Calculated properties

| crystal | space group | case | measured | method | result |
|---|---|---|---|---|---|
| Ag3TaSSe3 | No. 160 | (0001) biaxial strain, ε = -1.5% | - | rev-vdW-DF2 | strain-induced change in total energy 0.983 meV per atom; direction-averaged in-plane stress σip (positive for tension) -0.352 GPa |
| SnMo3S5Te3 | No. 156 | - | - | rVV10 | bulk elastic modulus 40 GPa |
| TaCrC | No. 156 | - | - | PBEsol+DMFT | maximum dynamically screened moment of a d shell in the paramagnetic state 0.218 Bohr magnetons; largest equal-time local magnetic moment of any d shell 1.940 Bohr magnetons; quasiparticle mass enhancement 1.231 |
| CsTlGeCl5Br | No. 44 | - | - | DFT-PBEsol | me* 0.48 m0 |
| InGaAl2Sb4 | No. 38 | - | - | DFT (r2SCAN) | bulk elastic modulus 52 GPa |
| CsPd2H | No. 227 | - | - | hybrid DFT (HSE06) | calculated lowest direct bandgap 2.070 eV |
| Li4BaSb2 | No. 166 | - | - | TASK | me* 0.42 m0 |
| CaTi2O4-type MgAl2O4 | - | - | MgAl2O4 (spinel, Fd-3m): formation enthalpy -2288 kJ/mol (298 K) | DFT (r2SCAN) | E_form -3.2 eV per atom |
| Cd2Hg3STe4 | No. 8 | -1.6% [010] uniaxial strain | - | DFT (r2SCAN) | mean atomic volume 33 Å³/atom |
| Ag2W3Mo3O16 | C2 | - | - | DFT (r2SCAN) | mean atomic volume 12 Å³/atom |
| Mg2B3 | C2/m | - | - | MACE-MPA-0 (machine-learned potential) | E_form 0.5 eV per atom |
| AgCuMgSiSe4 | No. 82 | - | - | r²SCAN+D3(BJ)-ATM | me* 0.16 m0 |